DFT results

At the SevenNet-0 (machine-learned potential) level, Mo1 Nb1 P3 V1 (R3) (remark: without LO-TO splitting) shows a highest zone-center phonon of 328 cm⁻¹.